Formula; Symmetry; Case; Method; Mean-field Néel temperature by the fit to orders in HSE06 [K]; Curie-Weiss temperature by the fit to orders in HSE06 [K]; Magnon bandwidth by the fit to orders in HSE06 [meV]; Magnon speed by the fit to orders in HSE06 [km/s]
CrVO₄-III; -; transition: Néel; HSE06 fit to orders; 48; -40; 11; 3.3
Bi₂FeO₆ (bismuth iron oxide); C2/c, No. 15; transition: Néel; HSE06 fit to orders; 38; -27; 11; 4.9